Calculated properties

With HSE06, we obtain for an Ag_{Ti} center in rutile TiO2 [#136] (charge 0, spin 1/2, about D2h symmetry, nucleus: Ti with 6 O at 1.92 to 2.02 Å, 2.97 Å from the atom with the most spin, mean of 2 alike) (remark: not checked against measurements; this charge is never the stable one) a ⁴⁷Ti quadrupolar coupling constant of -23.7 MHz and an electric field gradient asymmetry parameter of 0.80.
With HSE06, we obtain for Lu_{Hf}–Ti_{Hf} in monoclinic HfO2 [#14] (charge +1, spin 1, about C1 symmetry, nucleus: Ti with 7 O at 1.82 to 2.22 Å, part of the defect, 2.08 Å from the atom with the most spin) (remark: not checked against measurements) a ⁴⁷Ti quadrupolar coupling constant of 24.9 MHz and an electric field gradient asymmetry parameter of 0.66.